DFT results

hybrid DFT (HSE06) gives Zr3CN2 [Cm] (remark: doubtful: it includes the strain energy of another functional's geometry) a formation energy of -1.05 eV/atom.
SevenNet-0+D3(BJ) (machine-learned potential) gives Cd4ZnS3Te2 [R3m] a formation energy of -0.52 eV/atom.
DFT (LDA) predicts that monoclinic Cs₂HgBr₃Cl [Cm] (remark: doubtful: it includes the strain energy of another functional's geometry) has a formation energy of -1.48 eV/atom.
rMS-RPBEl gives orthorhombic TiVGaAl [Pmmm] a formation energy of -0.38 eV/atom.